Simulation summary

crystal & symmetry & theory & result \\
\hline
O2Pb & No. 11 & r²SCAN+rVV10 & 6s orbital population per Pb atom (occupied states) 1.5; lead 6s band centre (filled states only, valence band top at zero) -6.07 eV; 6p orbital population per Pb atom (occupied states) 1.0; lead 6p band centre (filled states only, valence band top at zero) -2.60 eV; 2p orbital population per O atom (occupied states) 4.5; oxygen 2p band centre (filled states only, valence band top at zero) -3.12 eV \\
CrFeO8P2 & No. 146 & r²SCAN+U & volume per atom 11.7 Å³/atom \\